Relaxed structures from a DFT study of As on Al's site near the interface of Al2O3 on cation-terminated In0.5Ga0.5As(001)

They can include metastable forms and reference structures, such as a clean host or a free molecule. Learned potentials proposed many of the starting structures, and made any amorphous part.

A periodic cell (Al115As97Ga56H4In56O196, charge +1, net moment 1 μB), relaxed in HSE06:
524
Lattice="11.849 11.7451 0 -11.849 11.7451 0 0.4268 0.5867 31.418" pbc="T T T"
In -5.337 5.654 0.034
In -5.338 17.395 0.024
Ga -2.767 3.137 0.076
O -3.982 10.58 0.13
O 7.873 10.587 0.142
In -11.332 11.849 0.098
In 0.503 11.844 0.084
Ga -2.772 14.878 0.085
Ga 2.682 3.322 0.241
Ga 2.672 15.063 0.246
In -0.43 6.614 0.27
In -0.435 18.365 0.281
In -5.708 11.795 0.466
In 6.144 11.795 0.487
Ga 2.93 9.158 0.84
Ga -2.879 9.268 0.842
Ga -8.913 9.161 0.856
Ga 8.969 9.273 0.857
As 4.405 4.748 1.524
As 4.401 16.492 1.524
As -1.584 4.711 1.651
As -4.195 13.544 1.662
As 7.66 13.551 1.662
As -1.588 16.456 1.656
As -4.304 7.458 1.764
As 1.557 7.463 1.819
As -10.136 13.421 1.837
As 1.703 13.41 1.833
As -4.308 19.202 1.763
As 1.556 19.21 1.826
As -1.291 10.767 1.876
As 10.562 10.772 1.884
As -7.406 10.623 2.022
As 4.434 10.616 2.02
In 0.06 3.221 3.11
In -5.906 15.011 3.076
In 0.059 14.963 3.109
In 5.943 15.013 3.076
Ga 3.116 6.084 3.196
Ga -2.811 12.104 3.227
Ga 9.039 12.109 3.231
Ga 3.116 17.827 3.198
Ga -2.94 6.068 3.255
In -5.831 8.959 3.29
In 6.014 8.958 3.29
In 0.1 9.111 3.306
Ga -2.944 17.814 3.257
In 0.101 20.858 3.313
Ga -8.821 12.092 3.411
Ga 3.023 12.088 3.408
As 1.702 4.626 4.631
As -4.194 10.529 4.629
As 7.652 10.531 4.628
As 1.701 16.368 4.631
As -1.515 1.842 4.713
As -4.309 4.619 4.695
As -7.492 7.592 4.736
As -1.525 7.575 4.678
As 4.355 7.591 4.738
As -7.363 13.55 4.723
As 4.484 13.547 4.719
As -1.517 13.584 4.71
As -4.31 16.363 4.697
As -1.528 19.32 4.68
As -10.147 10.538 4.796
As 1.698 10.535 4.795
In 0.118 6.123 6.11
Ga -2.868 9.07 6.142
Ga 8.978 9.072 6.142
In -5.79 11.988 6.125
In 6.056 11.989 6.125
In 0.118 17.866 6.109
In 0.06 0.31 6.154
Ga -2.905 3.223 6.194
Ga 3.055 3.217 6.167
In -5.851 6.131 6.163
In 5.996 6.129 6.164
Ga -8.799 9.076 6.238
Ga 3.046 9.076 6.239
In 0.058 12.053 6.153
Ga -2.905 14.964 6.192
Ga 3.056 14.96 6.165
As 1.686 1.746 7.629
As -1.498 4.69 7.617
As 4.407 4.676 7.645
As -4.248 7.615 7.617
As 1.666 7.587 7.648
As 7.599 7.615 7.617
As -1.516 10.549 7.613
As -7.399 10.559 7.636
As 4.446 10.56 7.637
As 10.333 10.551 7.612
As -4.239 13.457 7.645
As 1.686 13.488 7.627
As 7.608 13.46 7.645
As -1.497 16.431 7.615
As 4.409 16.42 7.642
As 1.669 19.33 7.644
In 0.08 3.208 9.094
Ga 3.046 6.133 9.105
Ga -2.862 6.156 9.078
In -5.834 9.072 9.107
In 0.061 9.075 9.084
In 6.01 9.072 9.106
Ga -8.79 12.019 9.087
Ga -2.867 11.995 9.108
Ga 3.054 12.018 9.091
Ga 8.982 12 9.106
In -5.839 14.942 9.09
In 0.081 14.948 9.093
In 6.011 14.947 9.094
Ga -2.863 17.897 9.073
Ga 3.05 17.877 9.103
In 0.065 20.82 9.078
As -4.228 4.688 10.547
As -10.18 10.543 10.533
As 1.661 10.546 10.541
As -4.226 16.425 10.539
As 1.661 4.693 10.566
As -1.504 7.597 10.578
As 4.426 7.58 10.572
As -4.232 10.525 10.578
As 7.617 10.525 10.573
As -7.434 13.488 10.566
As -1.494 13.464 10.575
As 4.415 13.488 10.566
As 10.352 13.469 10.575
As 1.666 16.434 10.563
As -1.5 19.338 10.569
As 4.431 19.321 10.57
Ga -2.856 3.232 12.01
Ga 3.034 3.226 11.998
In 6.05 6.13 12.049
Ga -2.885 9.039 12.04
Ga 3.005 9.042 11.971
Ga 8.968 9.035 12.026
In -5.799 12.043 12.016
In 6.051 12.042 12.011
In 11.953 12.001 12.045
Ga -2.859 14.966 12.005
Ga 3.036 14.97 12.002
Ga 3.016 20.788 11.967
In -5.794 6.141 12.063
In 0.094 6.15 12.076
In 0.093 11.995 12.063
In 0.097 17.891 12.068
As -7.447 10.51 13.359
As 4.4 10.513 13.356
As 1.658 1.808 13.481
As -1.485 4.651 13.54
As 4.421 4.657 13.48
As -1.528 10.495 13.5
As 10.339 10.488 13.476
As -4.22 13.545 13.486
As 7.626 13.548 13.484
As 1.661 13.552 13.486
As -1.481 16.388 13.527
As 4.429 16.399 13.486
As 1.678 19.381 13.54
As -4.197 7.577 13.583
As 1.668 7.643 13.554
As -4.188 19.304 13.56
In 5.969 9.089 14.845
Ga -8.769 12.015 14.76
Ga 3.079 12.011 14.766
Ga 3.057 6.112 14.935
In -5.86 9.138 14.886
Ga -2.86 12.035 14.9
Ga 9.025 12.047 14.86
Ga 3.07 17.866 14.932
In -5.878 14.934 14.985
In 5.979 14.938 15
In -0.018 20.746 15.033
In 0.093 3.228 15.077
Ga -2.82 6.066 15.071
In -0.039 9.001 15.053
In 0.081 14.962 15.075
Ga -2.826 17.788 15.057
As -10.247 10.704 16.217
As 1.593 10.711 16.225
As 7.517 10.679 16.224
As -4.402 10.763 16.312
As -7.333 13.223 16.334
As 4.523 13.212 16.35
As 4.508 7.555 16.382
As 4.505 19.315 16.384
As 1.765 4.7 16.489
As 10.381 13.346 16.477
As -1.476 13.355 16.492
As -4.208 16.272 16.515
As 7.645 16.283 16.532
As 1.749 16.463 16.477
As -1.431 19.172 16.642
As -1.453 7.446 16.677
Ga 2.901 9.049 17.391
Ga 2.901 20.803 17.417
Ga -3.091 9.11 17.497
Ga 8.799 9.068 17.489
Ga -8.772 14.653 17.636
Ga 3.047 14.671 17.594
In -5.428 6.446 17.795
In -5.425 18.169 17.789
In -11.425 12.251 18.003
In 0.415 12.266 18.016
Ga -2.985 14.57 18.012
Ga 8.881 14.564 17.99
O 1.537 8.001 18.149
In 6.231 12.023 18.136
O 1.534 19.752 18.169
In 0.494 6.191 18.292
In -5.759 12.142 18.282
In 0.472 17.959 18.288
O 7.433 8.114 18.384
O -4.461 8.154 18.396
O 1.622 2.128 18.59
O 1.653 13.881 18.627
O -4.004 13.242 18.933
O 7.87 13.205 18.918
O 4.381 15.126 18.897
H -2.223 3.682 19.048
O -7.504 15.071 18.951
H -2.233 15.469 19.032
O -9.012 10.023 19.094
O 2.858 10.014 19.081
O 8.777 10.143 19.098
O -3.081 10.156 19.119
O 3.385 6.007 19.507
Al 1.382 8.985 19.578
O -7.486 12.448 19.608
O 4.518 12.377 19.571
O 3.331 17.761 19.551
Al 1.378 20.738 19.599
Al 7.274 9.243 19.747
O 5.774 10.177 19.654
O -6.1 10.253 19.677
O 0.662 16.404 19.741
O 0.72 4.627 19.759
Al 4.594 4.83 19.79
Al -4.61 9.296 19.756
Al 4.569 16.623 19.806
O -5.768 17.57 19.784
O 6.055 17.595 19.799
O -0.302 9.357 19.854
O -0.189 11.782 19.933
O 11.65 11.787 19.925
O -0.313 21.107 19.856
Al 1.168 2.966 20.073
Al -1.638 10.642 20.126
Al 10.216 10.636 20.114
Al 4.112 10.701 20.141
Al -7.783 10.792 20.149
Al 1.104 14.748 20.066
O -0.039 6.966 20.464
As 4.465 13.943 20.548
O -0.043 18.737 20.472
Al -7.449 13.995 20.582
Al 8.06 13.19 20.724
O -0.366 2.504 20.831
Al -3.82 13.226 20.753
O 6.273 14.037 20.789
O -0.409 14.25 20.81
O 2.301 8.309 20.929
O -5.553 13.961 20.908
Al 3.119 6.794 20.989
Al 3.092 18.574 21.028
O 2.294 20.091 20.962
O 2.617 2.937 21.089
O -2.261 12.23 21.111
O 9.591 12.226 21.113
Al 0.468 5.517 21.242
O -4.63 8.209 21.195
O 7.233 8.184 21.194
O 2.444 14.803 21.195
Al 0.45 17.283 21.244
Al -0.806 8.346 21.337
Al -5.633 6.724 21.367
Al 6.221 6.698 21.354
O -2.225 9.528 21.398
O -7.078 15.773 21.381
O 4.737 15.767 21.392
Al -0.81 20.106 21.35
O -2.243 21.289 21.399
O -3.266 14.846 21.509
O 8.568 14.816 21.499
Al -0.41 12.595 21.616
Al 11.462 12.584 21.612
O -8.629 10.639 21.804
O 3.241 10.599 21.777
O -4.479 11.943 21.932
O 7.348 11.957 21.899
Al -5.112 15.435 21.92
Al 6.783 15.429 21.934
Al -1.531 3.281 21.952
O 2.135 5.659 21.985
O 4.573 6.924 21.974
Al -1.544 15.04 21.953
O 2.095 17.456 22.03
O 4.566 18.663 21.99
O -0.885 4.912 22.225
O 4.376 12.844 22.192
O -7.516 12.957 22.181
O -0.882 16.666 22.241
Al 3.091 4.085 22.434
Al 2.196 9.228 22.441
O -10.576 12.679 22.388
O 1.274 12.665 22.39
O -4.898 17.185 22.365
O 6.945 17.175 22.357
O -1.918 7.396 22.471
Al -3.32 8.553 22.486
O 0.385 9.046 22.528
Al 2.999 15.885 22.501
O -1.916 19.155 22.481
Al -3.326 20.294 22.494
O 0.37 20.809 22.534
Al 2.185 21.019 22.478
Al -5.837 12.845 22.621
Al 6.022 12.715 22.748
Al -2.841 11.501 22.802
Al 9.034 11.489 22.801
Al -8.948 12.125 22.82
Al 2.849 12.024 22.877
O -0.952 11.437 22.997
O 10.903 11.44 23.001
O -0.821 2.339 23.27
O -0.811 14.076 23.252
O 6.544 14.368 23.323
O -5.297 14.444 23.367
Al -1.545 6.038 23.496
Al -1.552 17.791 23.504
O 1.631 3.751 23.608
O 2.919 8.107 23.619
O 2.916 19.867 23.636
O 4.181 4.757 23.697
O -3.267 9.963 23.65
O 8.569 9.973 23.65
O 1.601 15.519 23.683
O 4.163 16.52 23.702
Al 1.061 2.068 23.792
Al 3.84 6.562 23.802
O -4.221 7.69 23.823
O 7.638 7.698 23.837
Al -0.003 10.237 23.794
Al 1.048 13.825 23.777
Al 3.822 18.327 23.823
Al -0.009 21.982 23.82
O 8.882 12.903 23.946
Al -4.553 5.995 24.048
O 1.865 10.371 24.015
O -2.965 12.908 23.955
Al -4.566 17.748 24.054
O 1.819 22.088 24.071
O -2.88 5.182 24.241
O -2.882 16.945 24.256
O -0.067 6.361 24.434
O -5.639 12.21 24.386
O 6.252 12.175 24.447
O -9.03 13.035 24.364
O 2.855 13.034 24.355
O -0.087 18.128 24.46
Al -4.473 13.52 24.596
Al 7.395 13.521 24.614
Al 1.215 5.115 24.724
O 5.32 6.826 24.717
O 5.304 18.561 24.743
Al 1.182 16.888 24.776
Al -1.512 13.446 24.922
Al 10.336 13.45 24.927
Al -3.647 8.951 25.083
Al 2.447 8.997 25.07
Al 8.206 8.954 25.094
Al 2.424 20.736 25.099
O 0.263 1.464 25.239
O 2.657 5.955 25.239
O -0.778 9.576 25.221
O 0.272 13.207 25.229
Al -6.789 16.386 25.24
O -5.033 16.535 25.249
O 6.81 16.519 25.223
O -0.805 21.327 25.238
Al 5.045 16.431 25.255
O 2.646 17.709 25.265
O -5.465 9.557 25.394
O 6.388 9.553 25.404
O -2.338 7.579 25.533
O -2.352 19.338 25.566
Al -3.287 4.163 25.729
Al -0.411 7.783 25.688
Al -3.293 15.903 25.724
Al -0.432 19.539 25.719
O -1.583 3.384 25.807
O -1.581 15.126 25.799
Al -6.427 8.175 25.9
Al 5.431 8.162 25.892
Al -5.733 11.239 25.87
Al 6.133 11.212 25.946
Al -8.13 13.214 25.888
Al 3.724 13.229 25.901
O -3.975 14.273 26.048
O -7.206 14.777 25.97
O 4.641 14.8 25.974
O 7.874 14.282 26.054
O 1.284 8.338 26.18
O 3.764 8.777 26.192
O 1.265 20.079 26.216
O 3.751 20.512 26.213
O 1.064 4.32 26.308
O -2.068 12.264 26.293
O 9.769 12.275 26.301
O 1.044 16.09 26.353
O -7.238 11.823 26.548
O 4.623 11.842 26.566
O -3.22 9.713 26.671
O 8.615 9.734 26.682
Al -1.528 10.523 26.686
Al 10.31 10.532 26.7
Al 0.77 1.063 26.842
Al 0.765 12.818 26.84
O 4.55 5.37 26.89
O 4.542 17.132 26.91
Al 2.645 5.122 27.013
O -0.68 6.593 27.045
Al -2.443 6.682 27.046
Al 2.635 16.876 27.04
Al -0.391 3.679 27.104
O -5.256 7.488 27.083
O 6.602 7.477 27.077
O 0.282 11.196 27.053
O -9.428 13.242 27.126
O 2.419 13.254 27.128
Al -0.419 15.433 27.121
O -0.695 18.336 27.066
Al -2.459 18.419 27.064
O 0.27 22.939 27.065
O -4.867 12.07 27.219
O -3.131 5.09 27.251
O 6.99 12.082 27.264
O -3.121 16.816 27.261
Al -3.361 13.057 27.387
Al 8.493 13.075 27.412
Al 2.633 8.115 27.573
Al 2.628 19.858 27.6
Al -6.981 15.427 27.736
Al 4.865 15.443 27.746
O -0.267 2.079 27.88
O -0.275 13.828 27.879
O 1.945 6.478 27.963
Al -4.189 8.864 28.021
Al 7.658 8.865 28.026
O 1.938 18.225 27.997
Al 5.617 6.347 28.119
Al 5.611 18.109 28.136
O 3.12 3.828 28.205
O -0.993 9.472 28.196
O 3.117 15.58 28.217
O -1.004 21.22 28.206
Al 0.29 6.227 28.442
O 4.194 7.578 28.378
O -5.761 9.723 28.432
O 6.08 9.716 28.415
Al -6.407 12.136 28.361
Al 5.441 12.163 28.39
O 4.191 19.331 28.407
O -2.958 7.494 28.455
O -6.919 13.86 28.474
O 4.927 13.879 28.488
O -3.101 14.449 28.525
O 8.715 14.471 28.529
O -5.586 16.386 28.477
O 6.257 16.405 28.486
Al 0.277 17.97 28.459
O -2.97 19.241 28.471
Al 0.405 10.421 28.599
Al 0.403 22.157 28.607
O -0.065 4.515 28.689
O 2.002 9.547 28.661
Al -3.849 15.996 28.727
Al 7.994 16.023 28.729
O -0.093 16.261 28.714
O 1.997 21.288 28.682
Al -8.747 13.715 28.761
Al 3.095 13.728 28.769
O -2.582 12.1 28.853
O 9.279 12.123 28.875
O -8.11 11.92 29.146
O 3.736 11.933 29.155
Al -1.206 13.123 29.253
Al 10.679 13.111 29.267
Al -1.831 8.499 29.446
Al -6.626 8.588 29.425
Al 5.216 8.578 29.407
O -3.375 9.54 29.488
O 8.467 9.552 29.491
Al -1.84 20.247 29.457
O 6.189 7.126 29.747
O -0.376 7.212 29.672
Al 3.055 10.493 29.75
O -0.041 11.76 29.723
O -0.385 18.963 29.684
O -0.024 23.496 29.736
O -5.649 7.137 29.757
Al -8.793 10.491 29.763
Al -3.757 11.186 29.785
Al 8.098 11.2 29.797
O -5.316 12.046 29.84
O 1.734 2.138 29.917
O 6.53 12.044 29.861
O 1.725 13.887 29.92
Al 0.66 3.548 30.028
Al 0.643 15.29 30.041
O -3.536 4.785 30.45
O -3.541 16.512 30.447
O -0.941 2.685 30.557
O -7.641 9.396 30.58
O 4.203 9.391 30.563
O -0.955 14.422 30.566
H -7.704 14.999 30.685
H 4.135 15 30.688
O 1.509 4.652 31.077
O 1.497 16.394 31.088
O -1.402 8.799 31.176
O 2.165 10.775 31.235
O -1.408 20.55 31.185
O -9.675 10.781 31.252
